ωB97X-D3(BJ) gives gaseous GeCl2(SMe2)⁻ (doublet, in loosely held pieces, anion of: dichloro(dimethyl sulfide)germanium) a Ge partial atomic charge (Hirshfeld) of -0.16 e, a Hirshfeld charge on each Cl atom of -0.35 e, a Hirshfeld spin population on the Ge atom of 0.84 and a Hirshfeld atomic spin population of each Cl of 0.07.

transition-state theory on optB88-vdW//r2SCAN+rVV10 gives (cyclopentadienyl)tris(dimethylamido)hafnium adsorbed on a full inhibitor layer of hexanethiol (bound by HexSH + OH* → C6H13S* + H2O; 4.2 per nm²), less one molecule per cell, on amorphous HfO$_2$ with 6.7 OH per 100 Å² of surface (1.19 nm² cell, gas at 10 Pa) (remark: not checked against measurements; one patch of a glass that a learned potential made; the reference layer relaxed to a lower form; with estimated vibrations) a log10 of the fractional coverage of physisorbed or chemisorbed intact molecules in equilibrium with the gas at 250 °C, not counting reactions of -4.0.